When sodium on the hafnium site (NaHf) in monoclinic hafnium dioxide in P2$_1$/c, No. 14 (charge -2, spin 1/2, about C1 symmetry, nucleus: Hf with 7 O at 2.03 to 2.31 Å, 2.04 Å from the atom with the most spin) is calculated with PBEsol on HSE06 geometries (remark: this charge is never the stable one), the N↑ − N↓ in the atom's Voronoi cell is -0.011 electrons.
We ran rev-vdW-DF2 on the elementary step HN(CH$_3$)$_2$* + * → N(CH$_3$)$_2$* + H* on Ru(0001) and found that its N–H distance in the transition state, breaking bond is 1.58 Å, its ν$_{imag}$ of the transition state (magnitude, slab frozen) is 1176 1/cm, its transition-state net Bader charge of the adsorbate is -0.22 e and its ZPE correction to the forward barrier is -0.29 eV.
We ran optB86b-vdW on r2SCAN geometries on Mo impurity in tantalum heminitride (Ta$_2$N) in P-31m, No. 162 (rich limits set by the pure elements or spontaneous vacancies, ignoring other compounds) (remark: not checked against measurements; a lower, disordered structure isn't counted; this route is in doubt) and found that its activation energy for interstitial diffusion at equilibrium under Ta-rich conditions, referenced to the most stable site is 7.90 eV and its activation energy for interstitial diffusion at equilibrium under N-rich conditions, referenced to the most stable site is 9.44 eV.
We ran rev-vdW-DF2 on the band of the O-H stretch of OH bonded to Si (3 modes per cell) at the reacting site before the step O-H* + HfCl4 → O-HfCl3* + HCl on (2×1)-reconstructed Si(100) surface with each dimer capped by one OH and one H and all OH on the same side of the row (1.2 nm² cell) and found that its avg. bond length (stretching bonds) is 0.974 Å.
We ran r2SCAN+rVV10 on the reaction Si-C + HF → Si-F + H-C of one molecule with one Si-C bond in a-SiBCN containing 8 at.% H (Si$_{28}$B$_{24}$N$_{54}$C$_8$H$_{10}$ cell) (at one 1.82 Å bond picked for a low transition state, with the attacked Si bonded to 3 N and 1 C, and the leaving C to 1 B and 2 Si at angles of 106° and 133° to the bond, before the molecule comes) (remark: the glass is a bond-switching model) and found that its attacked-Si Bader charge is 3.04 e and its Bader effective charge of the departing C atom is -2.58 e.
We ran DD-PBE0 on F interstitial defect in a low-density amorphous InGaZnO$_4$ network (5.53 g cm⁻³) (at a site where it rests at charge -1 as a fluoride ion, with F bonded to Zn at 1.96 Å, Zn at 2.09 Å, Zn at 2.18 Å, Fermi level at the conduction band minimum, against ½F2) (remark: a learned potential made the glass; not checked against measurements; one site in one model; includes a lasting rearrangement of the glass) and found that its ΔE$_f$ (charge -1) is -4.17 eV.
When a C atom (in C11H24HfN3; bonded to 3 H and N; one of 6 alike) of reacted HfCp(NMe2)3 (turned into C11H24HfN3 (with H from the slab, on O)) on hydroxylated (001) face of anatase-phase TiO$_2$ bearing 4.7 terminal OH groups per square nanometer (coverage 0.78 per nm²) is calculated with r2SCAN ΔSCF on r2SCAN+rVV10 geometries (remark: its lab check passed, but had no case like this; the real surface's full reconstruction is left out; other products may be lower), the C 1s XPS binding energy referred to the vacuum level of the surface before adsorption and calibrated to a single measured peak is 290.58 eV.
We ran PBE0-D3(BJ)/SMD//B3LYP-D4 on the aqueous oxidation of the Si-H bond of Si(SiH3)2(OH)-H (a cluster model of silicon) by peracetic acid (3 further explicit waters, etchant at 1 mol/L, multistep oxidation) (remark: this method missed its lab check) and found that its ΔG(separated reactants → reactant complex) at 25 °C is 14.7 kJ/mol, its ΔG of TS1 for Si-O bond formation at 25 °C with respect to the separate reactants is 81.7 kJ/mol, its Gibbs free energy of the first intermediate (adduct) relative to the separated reactants at 25 °C is 66.6 kJ/mol, its free energy of the second transition state (2 hydrogen transfers) with respect to the isolated reactants at 25 °C is 66.4 kJ/mol, its ΔG(separated reactants → adduct Int2) at 25 °C is 38.0 kJ/mol and its Gibbs energy of the third transition state relative to the separated reactants (H-O forms, Si-H breaks, O-O breaks and 3 H transfers, 25 °C) is 82.3 kJ/mol.
We ran r2SCAN on one impact of a neutral 35 eV Ar atom on clean Mo(110) (incident along the normal, on a line that passes 0.87 Å from Mo at the top and 0.84 Å from Mo 2.1 Å below the top, slab at 0 K, at the moment of the greatest force on the projectile) (remark: not checked against measurements; one trajectory, not a mean) and found that its potential energy U, with U = 0 for the slab at rest and the projectile infinitely far away is 19.23 eV.
When the first transition state in the aqueous cleavage of the Si-N bond of Si(NH2)3-NHCH3 (a cluster model of SiCN) by HF2⁻ (3 further explicit waters, etchant at 1 mol/L, associative path; at this point: Si-F forms) is calculated with B3LYP-D4/C-PCM, the d(Si–N) for the bond to the leaving group is 1.846 Å, the unsigned wavenumber of the imaginary mode is 142 1/cm, the Si-F distance (forming bond) is 2.432 Å and the entering group–reaction centre–leaving group angle is 73 °.
We ran detailed balance with unit sticking on r2SCAN+rVV10//rev-vdW-DF2 on SiCl3F adsorbed on Si-terminated NbSi2(10-12) (remark: the same calculation in rev-vdW-DF2 missed its lab check on binding energies) and found that its log10(k$_d$/s⁻¹) for desorption at 200 °C is 12.5, its log10(k$_d$/s⁻¹) for desorption at 300 °C is 13.0 and its log10(k$_d$/s⁻¹) for desorption at 400 °C is 13.4.
We ran HSE06 on r2SCAN geometries on an O atom (bonded to 2 In and 1 Ga; 2.75 Å from the defect) at interstitial H (charge -1; as a hydroxyl; nearest metals Ga at 2.4 Å, In at 2.4 Å, Zn at 2.6 Å, In at 2.8 Å and In at 3.1 Å) in amorphous InGaZnO_x (In/Ga/Zn molar ratio 10/1/1) (remark: such values missed their lab check; a learned potential made the glass; metals trap two of the electrons, and in HSE06 such forms are almost never as stable as charge +1; includes a lasting rearrangement of the glass) and found that its ¹⁷O C_Q is 5.61 MHz.
When a defect pair of nitrogen on the oxygen site and nitrogen on the oxygen site (NO–NO) in wurtzite zinc(II) oxide in P6$_3$mc, No. 186 (charge -1, spin 1/2, about Cs symmetry, nucleus: Zn with 1 N at 1.96 Å and 3 O at 1.98 to 2.00 Å, 1.96 Å from the atom with the most spin) is calculated with DD-PBE0 on HSE06 geometries, the ⁶⁷Zn quadrupolar coupling constant C$_Q$ is -9.86 MHz and the N↑ − N↓ in the atom's Voronoi cell is 0.034 electrons.
When the reaction O-[C2H5]* + MoCl5 → O-MoCl4* + [C2H5]Cl at a full inhibitor layer of iodoethane (bound by EtI + H* → C2H5* + HI; 4.5 per nm²), less one molecule per cell, on amorphous Al2O3 with 7.2 OH per nm² (1.11 nm² cell, gas at 10 Pa) is calculated with transition-state theory on rev-vdW-DF2//r2SCAN+rVV10 (remark: not checked against measurements; one patch of a glass that a learned potential made; the slab has a lower form; with estimated vibrations), the log10(k/s⁻¹) from the adsorbed state at 400 °C is 3.1.
When the reaction [C4H9O3P]H* + Hf(MeCp)2Me(OMe) → [C4H9O3P]Hf(MeCp)2(OMe)* + CH4 (Hf(MeCp)2Me(OMe) = methoxo(methyl)bis(methylcyclopentadienyl)hafnium) at a full inhibitor layer of butylphosphonic acid (bound by BuPO3H2 + OH* → PC4H10O3* + H2O; 3.4 per nm²), less one molecule per cell, on a-SiO$_2$ with a surface OH coverage of 4.1 per nm² (1.45 nm² cell) is calculated with optB88-vdW//r2SCAN+rVV10 (remark: not checked against measurements; from a constrained structure, not a true saddle; one patch of a glass that a learned potential made; the slab has a lower form; the true top may be higher), the ΔE$_{TS}$ (vs. separated reactants) is -0.60 eV and the energy barrier with respect to the adsorbed state is 0.68 eV.
We ran RPBE//r2SCAN+rVV10 on the removal of one surface atom as MgCl2(g) on MgO(100), bare before modification, with each of 2.8 O per nm² replaced by 2 Cl (1.41 nm² cell) (remark: not checked against measurements; a rebuilt layer, which a real surface needn't reach; an upper bound) and found that its ΔE$_{rem}$ (minimum over sites found, any ligands supplied by the surface) is 1.13 eV.
When the reaction Si2H6* + Cl* → SiH3SiH2* + HCl* on Mo/Si-terminated tetragonal MoSi2(110) is calculated with r2SCAN+rVV10//rev-vdW-DF2 (remark: the same calculation in rev-vdW-DF2 missed its lab check; an adsorbate has partly split), the barrier height from the separately adsorbed reactants is 1.19 eV.
We ran vdW-DF2 on PEt3 adsorbed on bare Cu(111) (coverage 0.67 per nm², intact) (remark: the same calculation in r2SCAN+rVV10 missed its lab check) and found that its adsorbate binding energy E$_b$ (more negative = stronger binding) is -1.12 eV.
When gaseous BiMe2(NiPr2) is calculated with PBE0-D3(BJ), the molecular dipole moment is 0.52 D, the HOMO energy level is -5.55 eV, the calculated energy difference between the LUMO and the HOMO is 5.29 eV, the E$_{ZPE}$ is 697.4 kJ/mol, the standard molar entropy at 298 K is 530 J/(mol K) and the strongest infrared absorption peak, harmonic wavenumber is 1230 1/cm.
We ran r2SCAN on rhodium on the tin site (RhSn) in rutile stannic oxide and found that its d$_{min}$(Rh–O), q = +1 is 1.96 Å, its Rh displacement from the ideal lattice site, charge state +1 is 0.00 Å, its d$_{min}$(Rh–O), q = 0 is 1.98 Å, its Rh displacement from the ideal lattice site, charge state 0 is 0.00 Å, its d$_{min}$(Rh–O), q = -1 is 2.04 Å and its Rh displacement from the ideal lattice site, charge state -1 is 0.00 Å.
When metallic rhodium (Rh) in Fm-3m, No. 225 (in tension along [111], other stresses relaxed) is calculated with r2SCAN (remark: run without spin, though a magnetic state lies lower at the highest stress), the deformation energy ΔE at 1% strain in tension is 2.0 meV/atom, the deformation energy ΔE at 2.5% strain in tension is 12.0 meV/atom, the deformation energy ΔE at 5% strain in tension is 45.1 meV/atom and the deformation energy ΔE at 7.5% strain in tension is 94.6 meV/atom.
When calcium-doped ZrO$_2$ in the polar Pca2_1 phase, Ca on 3.12% of cation sites with compensating V_O on 1.56% of O sites (clamped to the polar phase's (001) plane at +2% biaxial strain, in its own lowest orientation, one quasi-random Zr31CaO63 cell) is calculated with r2SCAN (remark: not checked against measurements), the energy relative to the polar orthorhombic Pca2_1 film is -14.2 meV per formula unit.
When interstitial arsenic (As$_{i}$) diffusion in cubic yttrium(III) oxide in Ia-3, No. 206 (path: the lowest for long-range travel, charge -1) is calculated with HSE06 (remark: a rival form or path lies close; not checked against measurements), the migration volume ΔV$_m$ = ∂E$_m$/∂P is -0.9 Å^3, the lowest slope of migration energy vs. tensile biaxial strain in the (001) plane among hop orientations is -107 meV/%, the biaxial strain sensitivity of the activation energy for migration, (001) plane, tension positive, signed maximum over orientations is 70 meV/%, the minimum strain derivative of the migration barrier over orientations, uniaxial stress along [110] (tensile strain positive) is -85 meV/% and the maximum strain derivative of the migration barrier over orientations, uniaxial stress along [110] (tensile strain positive) is 86 meV/%.
We ran r2SCAN+rVV10 on one Kr atom in Si$_{30}$C$_{10}$O$_{55}$H$_{30}$ model of organosilicate glass (SiCOH) with a methyl-to-silicon ratio of 1:3 (at one cell's lowest site, centred 2.74 Å from the nearest atom of the undisturbed glass, closest contact Kr to H 3.02 Å, at rest) (remark: the glass is a bond-switching model) and found that its net Bader charge of the krypton atom is 0.01 e, its largest single-atom displacement of the glass network is 0.44 Å and its glass strain energy is 0.02 eV.
We ran r2SCAN on an In atom (bonded to 4 O; 3.82 Å from the defect) at an O vacancy (charge +2; the missing O was bonded to 2 Ga and 1 Zn; nearest metals Ga at 2.1 Å, Zn at 2.4 Å, Zn at 3.1 Å, Ga at 3.2 Å and Zn at 3.5 Å) in amorphous In-Ga-Zn oxide (In:Ga:Zn = 1:1:2) (remark: not checked against measurements; a learned potential made the glass; without the cell's charged background, about 0.2 eV higher per unit of positive charge; with the core hole its sign may differ) and found that its initial-state ΔBE(In 1s) vs. the In mean in the defect-free film is 0.05 eV and its initial-state contribution to the In 1s binding energy shift, referenced to the same atom with no defect present is -0.02 eV.
When HfCl4 adsorbed on a full inhibitor layer of diethyl sulfide (bound by Et2S → C2H5S* + C2H5*; 2.7 per nm²), less one molecule per cell, on bare W(110) (1.48 nm² cell) is calculated with transition-state theory on rev-vdW-DF2//r2SCAN+rVV10 (remark: not checked against measurements; with estimated vibrations), the Arrhenius activation energy of molecular desorption at 250 °C is 2.07 eV, the log10[k$_{des}$,mol (s⁻¹)] at 150 °C is -6.4, the log10[k$_{des}$,mol (s⁻¹)] at 250 °C is -1.6 and the log10[k$_{des}$,mol (s⁻¹)] at 350 °C is 1.6.
We ran r2SCAN-D4//ωB97X-D3(BJ) on the gas-phase dissociative ionization e⁻ + ZnMeF → ZnMe⁺ + F + 2 e⁻ (remark: not checked against measurements) and found that its 0 K thermochemical threshold energy is 12.93 eV.
We ran scalar-relativistic Hartree-Fock on the S + I system (two neutral atoms in free space) (lowest electronic state found, relative to the separate atoms) (remark: not checked against measurements) and found that its interatomic potential at 1.2 Å is 74.80 eV, its interatomic potential at 1.3 Å is 50.48 eV, its interatomic potential at 1.4 Å is 33.27 eV, its interatomic potential at 1.5 Å is 21.34 eV, its interatomic potential at 1.6 Å is 13.23 eV and its interatomic potential at 1.8 Å is 4.294 eV.
When B on Ga's site next to a vacancy of Ga in wurtzite GaN in P63mc (charge -2, spin 1/2, about C1 symmetry, nucleus: Ga with 4 N at 1.93 to 2.00 Å, 2.0 Å from the atom with the most spin) is calculated with DD-PBE0 on HSE06 geometries (remark: the isotropic part lacks core polarization), the isotropic hf interaction constant a of ⁶⁹Ga is -90.7 MHz and the ⁶⁹Ga anisotropic hyperfine parameter b (A∥ = a + 2b) is -2.79 MHz.
We ran RPBE on the vanadium boride V$_3$B$_2$ in P4/mbm, No. 127 (remark: not checked against measurements) and found that its spin-summed Fermi surface area is 22.3 Å⁻², its average carrier speed at the Fermi level is 4.31 ×10⁵ m/s and its electronic density of states at the Fermi energy, N(E$_F$) is 0.346 states/(eV atom).
We ran DD-PBE0 on HSE06 geometries on O on C's site in C in Fd-3m (charge +1, spin 1/2, about C3v symmetry, nucleus: C with 4 C at 1.48 to 1.54 Å, 1.48 Å from the atom with the most spin, mean of 3 alike) and found that its isotropic ¹³C hyperfine coupling constant is -25.7 MHz, its dipolar ¹³C hyperfine coupling constant T (A∥ = a$_{iso}$ + 2T) is 1.22 MHz and its N↑ − N↓ in the atom's Voronoi cell is -0.001 electrons.
We ran HISS + transition-state theory with a kT/h prefactor on a Si dangling bond (backed by three O) near the interface of SiO2 on Si(001) under 1.5% biaxial tension (3.6 Å into the amorphous SiO2 from interface 2, total charge 0, reaction: Si• + H2 → Si-H + H) (remark: one path at one site in one model; the same calculation in HSE06 missed its lab check) and found that its log10 of the zero-point-energy-corrected forward reaction frequency in Hz (s⁻¹) at 125 °C is 8.3, its log10 of the zero-point-energy-corrected forward reaction frequency in Hz (s⁻¹) at 400 °C is 10.4, its common logarithm of the zero-point-corrected back-reaction rate in s⁻¹ at 125 °C is 10.7 and its common logarithm of the zero-point-corrected back-reaction rate in s⁻¹ at 400 °C is 11.8.